Simulation summary

| Compound | Space group | System | Theory | Remark | Surface energy [J/m2] |
|---|---|---|---|---|---|
| MnRhNiAl(110) surface | F-43m, no. 216 | 8.3 Å slab | TM | doubtful: it includes the strain energy of another functional's geometry | 2.30 |
| W4Mo2C3(010) surface | Cm, no. 8 | 18.0 Å slab | r2SCAN+rVV10 | doubtful: it includes the strain energy of another functional's geometry | 3.58 |
| Pd3CuZn | Cmcm | (001) surface, 4.0 Å film | PBEsol | - | 1.79 |
| MgHfPt2Sb2(110) surface | I-42d, no. 122 | 11.1 Å slab | PBEsol | - | 1.39 |
| MgNi2H3(110) surface | Cmce, no. 64 | 6.0 Å slab | HSE06 | doubtful: it includes the strain energy of another functional's geometry | 0.96 |
| Cd5S2Se2Te(010) surface | Cm, no. 8 | 6.4 Å slab | HISS | doubtful: it includes the strain energy of another functional's geometry | 0.38 |
| SrPtO3 | R-3 | (11-20) surface, 11.1 Å film | r²SCAN | - | 1.09 |
| Zr3W3N4(100) surface | C2, no. 5 | 15.7 Å slab | MACE-MPA-0 (machine-learned potential) | - | 1.73 |
| NiAu5Cu6(010) surface | Cmmm, no. 65 | 11.7 Å slab | EAM (force field) | - | 1.36 |
| SrMnRhGe2(100) surface | I-4m2, no. 119 | 4.1 Å slab | HSE06 | doubtful: it includes the strain energy of another functional's geometry | 1.01 |
| Mg2RhAl3(10-10) surface | P63/mmc, no. 194 | 13.6 Å slab | r2SCAN+SOC | - | 0.98 |
| Sc5S6(010) surface | C2/m, no. 12 | 16.3 Å slab | PBEsol | - | 1.57 |
| ZrCoGe | Pnma | (010) surface, 7.8 Å film | MACE-MPA-0 (machine-learned potential) | - | 2.07 |
| Tl5BiTe4 | C2/m | (100) surface, 9.6 Å film | LDA | doubtful: it includes the strain energy of another functional's geometry | 0.22 |
| BeZn3S2Se2 | R3m | (11-20) surface, 9.5 Å film | PBEsol | - | 0.47 |
| Co2Pt2Cu(010) surface | Imm2, no. 44 | 5.4 Å slab | GAM | doubtful: it includes the strain energy of another functional's geometry | 1.82 |